DFT results

formula, space group, system, method, remark, result
4H-SiC, -, "Ga-H pair (Ga_Si–H_i), 4H polytype, charge -1, spin 1/2, on the quasi-cubic site of Si, about Cs symmetry, nucleus: H with 3 Si at 1.95 to 2.00 Å and 3 C at 2.07 to 2.11 Å, part of the defect and with the most spin", r²SCAN on HSE06 geometries, this charge is never the stable one, ¹H isotropic hyperfine coupling constant 1053 MHz; ¹H anisotropic hyperfine constant b (A∥ = a + 2b) 0.81 MHz; spin density integrated over the atom's Voronoi cell 0.470 electrons
cubic Y2O3, "Ia-3, cubic", "Ge-H pair (Ge_Y–H_i), charge +1, spin 1/2, on the Y site with 6 O at a mean 2.28 Å, about C1 symmetry, nucleus: H with 1 O at 0.98 Å and 2 Y at 2.58 to 2.73 Å, part of the defect, 2.11 Å from the atom with the most spin", PBEsol on HSE06 geometries, this charge is never the stable one, ¹H isotropic hyperfine coupling constant -4.34 MHz; ¹H anisotropic hyperfine constant b (A∥ = a + 2b) 20.4 MHz; spin density integrated over the atom's Voronoi cell 0.146 electrons
β-Ga2O3, "C2/m, monoclinic", "Zn-H pair (Zn_Ga–H_i), charge +1, spin 1/2, on the Ga site with 4 O at a mean 1.84 Å, about C1 symmetry, nucleus: H with 1 O at 1.02 Å, part of the defect, 3.27 Å from the atom with the most spin", r²SCAN on HSE06 geometries, -, ¹H isotropic hyperfine coupling constant 0.01 MHz; ¹H anisotropic hyperfine constant b (A∥ = a + 2b) 1.57 MHz; spin density integrated over the atom's Voronoi cell 0.000 electrons
ordered Hf0.5Zr0.5O2, "Pc, monoclinic", "Y-H pair (Y_Zr–H_i), polar orthorhombic phase, Hf and Zr in alternate (001) planes, charge +1, spin 1/2, about C1 symmetry, nucleus: H with 1 O at 0.97 Å, 1 Hf at 2.43 Å, 1 Zr at 2.43 Å and 1 Y at 2.74 Å, part of the defect, 2.96 Å from the atom with the most spin", HSE06, "a lower, rearranged state exists", ¹H isotropic hyperfine coupling constant 0.00 MHz; ¹H anisotropic hyperfine constant b (A∥ = a + 2b) 2.42 MHz; spin density integrated over the atom's Voronoi cell -0.002 electrons
monoclinic ZrO2, "P21/c, monoclinic", "Si-H pair (Si_Zr–H_i), charge 0, spin 1/2, about C1 symmetry, nucleus: H with 1 O at 1.00 Å, part of the defect, 1.93 Å from the atom with the most spin", DD-PBE0 on HSE06 geometries, this charge is never the stable one, ¹H isotropic hyperfine coupling constant -2.49 MHz; ¹H anisotropic hyperfine constant b (A∥ = a + 2b) 35.7 MHz; spin density integrated over the atom's Voronoi cell 0.225 electrons
zinc-blende GaP, F-43m, "vacancy of P next to interstitial H, charge +1, spin 1/2, about Cs symmetry, nucleus: H with 1 Ga at 1.60 Å, part of the defect, 2.79 Å from the atom with the most spin", HSE06, this charge is never the stable one, ¹H isotropic hyperfine coupling constant 37.1 MHz; ¹H anisotropic hyperfine constant b (A∥ = a + 2b) 5.91 MHz; spin density integrated over the atom's Voronoi cell 0.113 electrons; s-orbital spin population in the atom's PAW sphere 0.010 electrons; p-orbital spin population in the atom's PAW sphere 0.002 electrons
Si, -, "S-H pair (S_Si–H_i), charge 0, spin 1/2, about C3v symmetry, nucleus: H with 1 Si at 1.52 Å, part of the defect, 5.9 Å from the atom with the most spin", DD-PBE0 on HSE06 geometries, the cell is far too small for this state, ¹H isotropic hyperfine coupling constant 6.67 MHz; ¹H anisotropic hyperfine constant b (A∥ = a + 2b) 0.10 MHz; spin density integrated over the atom's Voronoi cell 0.004 electrons
Hf1 O4 Si1, "I41/amd, tetragonal", "B-H pair (B_Si–H_i), charge -1, spin 1/2, about C1 symmetry, nucleus: H with 1 O at 0.97 Å, part of the defect, 2.1 Å from the atom with the most spin", r²SCAN on HSE06 geometries, this charge is never the stable one, ¹H isotropic hyperfine coupling constant -0.06 MHz; ¹H anisotropic hyperfine constant b (A∥ = a + 2b) 2.40 MHz; spin density integrated over the atom's Voronoi cell 0.003 electrons